trigonal HfWC (P3m1), (11-20)-oriented surface, 4.6 Å film by PW91 → workfunction 3.12 eV
monoclinic PbSi5 (C2/m), (110)-oriented surface, 11.6 Å film by PBEsol → workfunction 4.96 eV
orthorhombic ZrTiSi2 (Pmn21), (100)-oriented surface, 9.2 Å film by LDA → workfunction 3.93 eV
tetragonal HfZrN2 (P4/mmm), (110)-oriented surface, 11.3 Å film by rVV10 → workfunction 2.66 eV
W, film, in (001) orientation,, about 14 Å thick, with Ti for the outermost W by PBEsol → workfunction 3.47 eV
monoclinic HfSeTe (P2/m), 2D sheet, 2 layers by LDA → workfunction 5.17 eV
hcp La, (10-10)-oriented surface, 12.7 Å film by PBEsol → workfunction 3.07 eV [measured: La (phase not stated): work function = 3.3 eV (thermionic)]
cubic Al3Zn (Pm-3m), (111)-oriented surface, 7.0 Å film by PBE → workfunction 4.06 eV
monoclinic CoGe, (100)-oriented surface, 11.6 Å film by PBE → workfunction 4.47 eV
rock-salt YAs, (001)-oriented surface, 23.0 Å film by WC → workfunction 4.12 eV
monoclinic RuCoGeSi (P21), (100)-oriented surface, 13.9 Å film by PBEsol → workfunction 4.54 eV
tetragonal WPt3 (I4/mmm), (100)-oriented surface, 3.9 Å film by PBE → workfunction 5.50 eV
θ-TaN (P-6m2), (11-20)-oriented surface, 10.2 Å film by PBE → workfunction 4.51 eV [measured: TaN (phase not stated): work function = 4.3 eV (film, approximate, gate metal)]
bcc Fe (Im-3m), (111) surface, 9.7 Å film by PBEsol → workfunction 4.09 eV [measured: work function = 4.81 eV (bcc, single crystal, (111) face, photoemission)]
AlPb (C2/m), (100) surface, 15.8 Å film by BLYP → workfunction 3.32 eV
Ca2PdCd, film, in (010) orientation,, about 8 Å thick (on the ordered crystal's own axes) by rVV10 → workfunction 3.09 eV